ωB97X-D3(BJ) predicts that gaseous InCl(OH)⁻ (singlet, anion of: chloro(hydroxo)indium) has a d(In–Cl) of 2.592 angstrom, a d(In–O) of 2.088 angstrom and a Cl–In–O angle of 91 deg.
ωB97X-D3(BJ) predicts that the gas-phase insertion InCl3 + SiCl2 → In(SiCl3)Cl2 has an In–Cl interatomic distance for the bond that reacts in the first reactant of 2.28 angstrom, a MBO(In–Cl) for the reacting bond in the first reactant of 1.06 and an In partial charge in the first reactant (Hirshfeld scheme) of 0.67 e.